Calculated properties

formula & symmetry & theory & heat of formation [eV per atom] & expt. \\
\hline
CrCl2·2H2O & C2/m & r2SCAN+rVV10 & -1.22 & CrCl2(H2O)2 (phase not stated): formation enthalpy = -237.1 kcal/mol (298 K) \\
alpha-OsP4 & - & r2SCAN+rVV10 & -0.45 & - \\